r2SCAN run on MnIrCoGe (space group F-43m), at 12 GPa (remark: without LO-TO splitting) finished: top zone-centre optical mode = 281 1/cm
PET-OMAD-S (machine-learned potential) run on Ba2MgCd3Ge4 (space group C222), biaxially strained by -1% in the (001) plane (remark: without LO-TO splitting) finished: top zone-centre optical mode = 240 1/cm
PBEsol run on TiPt5P (space group P4/mmm) (remark: without LO-TO splitting) finished: top zone-centre optical mode = 355 1/cm
PBEsol run on SrCaO2 (space group I4_1/amd), -1.5% [110] uniaxial strain (remark: without LO-TO splitting) finished: top zone-centre optical mode = 347 1/cm
MACE-MPA-0 (machine-learned potential) run on LuOsH6 (space group R-3m) (remark: without LO-TO splitting) finished: top zone-centre optical mode = 2042 1/cm
r2SCAN+D3(BJ) run on Nb4S3Se5 (space group P3m1), uniaxial strain ∥ [1-100]: +2.4%, transverse dimensions constant (remark: without LO-TO splitting) finished: top zone-centre optical mode = 360 1/cm
r2SCAN run on BaAg2Br8 (space group I422), +2% [110] uniaxial strain (remark: doubtful: it relaxed to a cell whose proportions differ from the given one's by over 8%; without LO-TO splitting) finished: top zone-centre optical mode = 244 1/cm
PBEsol run on TiNiSi (space group F-43m) (remark: without LO-TO splitting) finished: top zone-centre optical mode = 343 1/cm